Simulation summary

Within r²SCAN, Co2Ni2Cu in P-3m1 is found to have a slope of ln(magnetic moment) vs. ln(volume) of 0.55 and a bulk modulus of 207 GPa.